Computed values

When La3NiGe2 (space group Pnma) is calculated with r²SCAN, the gravimetric H$_{2}$ uptake in the first step is 0.05 %.

We ran r²SCAN on Nb5MoSb2 (space group P42/mcm) and found that its gravimetric H$_{2}$ uptake in the first step is 0.61 %.

We ran r²SCAN on La$_{3}$RuGe$_{2}$ (space group No. 62) and found that its gravimetric H$_{2}$ uptake in the first step is 0.20 %.